Calculated properties

When the aluminum self-interstitial (Al<sub>i</sub>) in w-AlN (N↑ − N↓ equivalent to 0 μB at q = +3 and 1 μB at q = +2, higher-lying local minimum at q = +2) is calculated with DD-r²SCAN (remark: one charge is never the lowest (negative U)), the generalised configuration coordinate offset ΔQ between the +3 and +2 charge states is 5.30 amu^½ Å and the maximum atomic displacement between charge states +3 and +2 is 0.64 Å.

We ran optB88-vdW//rev-vdW-DF2 on the reaction N2O* → N2* + O* on Ru(0001) precovered with 1.3 PhEt per nm² (1.59 nm² cell, PhEt: ethylbenzene) (remark: the same calculation in rev-vdW-DF2 missed its lab check on clean surfaces' barriers) and found that its E<sub>TS</sub> − E<sub>IS</sub>, with the adsorbed reactant as initial state is 0.12 eV, its reverse barrier height, E<sub>b</sub>,rev, from products at infinite separation on the surface is 2.87 eV and its energy of the activated complex relative to the reactant in the gas phase is -1.33 eV.

We ran r²SCAN with semicore states on an O atom (bonded to 2 In and 1 Ga at 1.84 to 2.17 Å) in amorphous oxide of In and Ga in the atomic ratio 1:5 (pristine, quenched model 5) (remark: such values missed their lab check; a learned potential made the glass) and found that its ¹⁷O quadrupole coupling C_Q (eQV_zz/h) is -3.17 MHz.

When ligand exchange in water (C<sub>6</sub>H<sub>18</sub>N<sub>4</sub> + [Ga(H<sub>2</sub>O)<sub>6</sub>]³⁺ ⇌ [Ga(C<sub>6</sub>H<sub>19</sub>N<sub>4</sub>)(OH)(H<sub>2</sub>O)<sub>2</sub>]³⁺ + 3 H<sub>2</sub>O) (ligand, in any protonation state: triethylenetetramine) is calculated with PBE0-D3(BJ)/SMD//B3LYP-D4 with no outer waters (remark: the same calculation in ωB97M-V/SMD missed its lab check; the method's mean absolute error on like measurements is 10.0 log units), the log₁₀ K<sub>bind</sub> (25 °C) is 38.3.

We ran HISS on a vacancy–carbon defect pair (v<sub>N</sub>–C<sub>N</sub>) in β-Si<sub>3</sub>N<sub>4</sub> (at N sites with 3 Si neighbors (average 1.74 Å) and 3 Si neighbors (average 1.74 Å), spin moment 1 μB in the -1 charge state and 0 μB in the -2 charge state, with the -1 charge state in a metastable structure) (remark: the pair isn't bound at some charges; such values missed their lab check) and found that its energy released on relaxing charge state -1 from the equilibrium geometry of charge state -2 to its own is 1.04 eV, its Huang–Rhys factor on the q = -1 potential energy surface, starting from the q = -2 structure is 23, its effective harmonic phonon energy of the q = -1 potential energy curve in the -1/-2 configuration coordinate diagram is 39 meV, its energy released on relaxing charge state -2 from the equilibrium geometry of charge state -1 to its own is 1.07 eV, its Huang–Rhys factor on the q = -2 potential energy surface, starting from the q = -1 structure is 20 and its effective harmonic phonon energy of the q = -2 potential energy curve in the -1/-2 configuration coordinate diagram is 46 meV.

When the reaction CH2NH* → CHNH* + H* on Al/Cu-terminated θ-CuAl2(101) is calculated with rev-vdW-DF2 (remark: this method missed its lab check), the E<sub>TS</sub> − E<sub>IS</sub>, with the adsorbed reactant as initial state is 1.15 eV and the energy of the activated complex relative to the reactant in the gas phase is -0.51 eV.

When the recoil ejection of Hf from the surface of fluorinated monoclinic HfO<sub>2</sub>(001) with 7.6 bridging F per nm² (kick 25° from the outward normal at a random open azimuth to the Hf atom, which has 4 Hf-O and 2 Hf-F bonds to the surface and lies 1.13 Å below the highest atom, 1.06 nm² cell at 0 K, one trajectory after a recoil of 30.67 eV) is calculated with r²SCAN molecular dynamics (remark: may be off, as the trajectory didn't conserve energy well), the rise in potential energy 10.81 fs into the simulation is 2.12 eV, the rise in potential energy 20.74 fs into the simulation is 4.10 eV, the rise in potential energy 31.24 fs into the simulation is 5.75 eV, the rise in potential energy 42.74 fs into the simulation is 8.57 eV, the rise in potential energy 57.71 fs into the simulation is 12.66 eV and the rise in potential energy 72.68 fs into the simulation is 12.30 eV.

We ran GGA-PBEsol on Hf<sub>0.5</sub>Zr<sub>0.5</sub>O<sub>2</sub>:Ce (Pca2₁, Ce on 12.5% of cation sites) ((001) film, -2% biaxial strain, Hf<sub>14</sub>Zr<sub>14</sub>Ce<sub>4</sub>O<sub>64</sub> SQS cell, homogeneous polarization switching via the tetragonal phase) (remark: not checked against measurements) and found that its energy barrier to polarisation reversal, ΔE<sub>b</sub> is 34.4 meV per formula unit, its ΔE between final and initial polarization states, E<sub>final</sub> − E<sub>initial</sub>, with dopants kept on their original sites is 4.9 meV per formula unit and its c-axis spontaneous polarization, half the polarization change on switching is 53.3 μC cm⁻².